Calculated properties

La$_2$PSe [C2/c, no. 15] / hybrid DFT (HSE06) / calculated band gap 0.00 eV
Sc$_3$CoCu$_2$(010) surface [Cmmm, no. 65], 20.2 Å thin film / hybrid DFT (HSE06) / calculated band gap 0.00 eV
PtPd$_5$(11$\bar{2}$0) surface [P$\bar{6}$m2, no. 187], 6.8 Å thin film / hybrid DFT (HSE06) / calculated band gap 0.00 eV
InGa$_3$AsSb$_3$(010) surface [Cm, no. 8], 13.8 Å thin film / hybrid DFT (HSE06) / calculated band gap 0.00 eV
AuCuAgIn$_4$ [P1, no. 1] / DFT (PBEsol) / calculated band gap 0.00 eV
CdZn$_3$Se$_2$Te$_2$(010) surface [Cm, no. 8], 8.4 Å thin film / HISS / calculated band gap 2.98 eV
Hf$_5$ZrMnZn$_5$ [Imm2, no. 44] / hybrid DFT (HSE06) / calculated band gap 0.00 eV
BaSiS$_3$ [C2/m, no. 12] / HSE12+SOC / calculated band gap 4.23 eV
Ag3K2RbC6 [No. 12] / hybrid DFT (HSE06) / calculated band gap 3.41 eV
Zr$_5$TaGe$_4$ [P4/m, no. 83] / MS-PBEl / calculated band gap 0.00 eV
NbMoSi [Pnma], (001) surface, 16.1 Å film / DFT (r2SCAN) / calculated band gap 0.00 eV
YRh$_2$B$_2$C(100) surface [I4/mmm, no. 139], 9.4 Å thin film / hybrid DFT (HSE06) / calculated band gap 0.00 eV
TaSn$_2$(0001) surface [P6$_4$22, no. 181], 12.3 Å thin film / HSEsol+SOC / calculated band gap 0.00 eV
YNiP$_2$(100) surface [I$\bar{4}$m2, no. 119], 7.5 Å thin film / hybrid DFT (HSE06) / calculated band gap 0.00 eV
Ba2MgP2 [Cmc21] / HISS / calculated band gap 1.84 eV
NiRhAl$_4$ [P4/mmm, no. 123] / PBEsol+DMFT / calculated band gap 0.00 eV
NaCNS [Pnma, no. 62] / TASK / calculated band gap 5.61 eV
AgInTeSe [Pc, no. 7] / DFT (r2SCAN) / calculated band gap 0.56 eV
Sc$_3$MoN$_4$(010) surface [P2/c, no. 13], 12.4 Å thin film / HSE12 / calculated band gap 0.46 eV
CoAu$_2$Zn$_5$ [I4/mmm, no. 139] / hybrid DFT (HSE06) / calculated band gap 0.00 eV
Y$_6$Ga$_2$Al [P$\bar{6}$2m, no. 189] / DFT (r2SCAN) / calculated band gap 0.00 eV
Os$_3$As$_2$ [P$\bar{3}$m1, no. 164] / DFT (PBEsol) / calculated band gap 0.00 eV
cadmium(II) selenide (CdSe) [P4$_2$/mnm, no. 136] / B1WC / calculated band gap 1.58 eV [measured: CdSe (α, P63mc): band gap = 1.74 eV (298 K)]
CaYAuSn(110) surface [F$\bar{4}$3m, no. 216], 12.9 Å thin film / hybrid DFT (HSE06) / calculated band gap 0.00 eV